DFT results

Within r²SCAN, Y2In2Se (C2/m) is found to have a unit-cell edge length a of 7.657 Å, a cell length b of 4.422 Å, a lattice parameter c of 8.083 Å, an average nearest-neighbour interatomic distance of 2.897 Å and a mean nearest-neighbour (NN) distance of indium for a coordination number of 3 of 2.733 Å.
Co<sub>2</sub>C (dicobalt carbide) (Pnnm) was studied in HSE, where its lowest zone-center optical phonon frequency (negative if imaginary) equals 140.4 1/cm.